Crystal	Symmetry	Case	Method	E_strain [meV atom⁻¹]	Mean biaxial stress (tension positive) [GPa]
rhombohedral Ga5Al2P3Sb4	R3m, No. 160	+3% biaxial strain in the (0001) plane	DFT-r2SCAN	19.01	3.829